First-principles data

Within Meep, on r2SCAN+U with the gap of HSE06, spinel nickel germanate is found to have an extinction ratio of the wire-grid polariser at a wavelength of 365 nm of 0.0 dB and a transmission of the wire grid at 365 nm of 96 %.

Within Meep, on r2SCAN+rVV10, tetragonal Ba4Bi2I [I-42d, #122] is found to have an extinction ratio of the wire-grid polariser at a wavelength of 365 nm of 18.7 dB and a transmission of the wire grid at 365 nm of 69 %.

Within Meep, on r2SCAN, Sc3Zn3O [Fd-3m] is found to have an extinction ratio of the wire-grid polariser at a wavelength of 365 nm of 25.0 dB and a transmission of the wire grid at 365 nm of 65 %.

Within Meep, on r2SCAN, tetragonal Fe2GeRh5 [P4/mmm, #123] is found to have an extinction ratio of the wire-grid polariser at a wavelength of 365 nm of 30.8 dB and a transmission of the wire grid at 365 nm of 70 %.

Within Meep, on r2SCAN+rVV10, La2BiTe [I41/amd] is found to have an extinction ratio of the wire-grid polariser at a wavelength of 365 nm of 21.6 dB and a transmission of the wire grid at 365 nm of 68 %.

tetragonal Nb4Ta4W [I4/mmm, #139] was studied in Meep, on r2SCAN, where its extinction ratio of the wire-grid polariser at a wavelength of 365 nm equals 35.0 dB and its transmission of the wire grid at 365 nm equals 65 %.

Within Meep, on r2SCAN, tetragonal Fe4Nb4Si7 [I4/mmm, #139] is found to have an extinction ratio of the wire-grid polariser at a wavelength of 365 nm of 31.8 dB and a transmission of the wire grid at 365 nm of 65 %.

Within Meep, on r2SCAN, HfTiSb [I4/mmm] is found to have an extinction ratio of the wire-grid polariser at a wavelength of 365 nm of 26.1 dB and a transmission of the wire grid at 365 nm of 65 %.

cubic BHf4N3 [Pm-3m, #221] was studied in Meep, on r2SCAN, where its extinction ratio of the wire-grid polariser at a wavelength of 365 nm equals 14.3 dB and its transmission of the wire grid at 365 nm equals 65 %.

Within Meep, on r2SCAN, cubic AuInTi6 [Pm-3, #200] is found to have an extinction ratio of the wire-grid polariser at a wavelength of 365 nm of 24.6 dB and a transmission of the wire grid at 365 nm of 65 %.

Within Meep, on r2SCAN+U with the gap of HSE06, hexagonal Mo3Ni2O8 [P63mc, #186] is found to have an extinction ratio of the wire-grid polariser at a wavelength of 365 nm of 6.6 dB and a transmission of the wire grid at 365 nm of 86 %.

Within Meep, on r2SCAN+rVV10, HoCu2In [Fm-3m] is found to have an extinction ratio of the wire-grid polariser at a wavelength of 365 nm of 27.1 dB and a transmission of the wire grid at 365 nm of 65 %.